Computed values

Ru2Rh in C2/m, (001) surface, 6.1 Å film / r2SCAN / vacuum work function: 4.8 eV
MoW5 in #65, (010)-oriented surface, 6.8 Å thick film / LDA / vacuum work function: 5.1 eV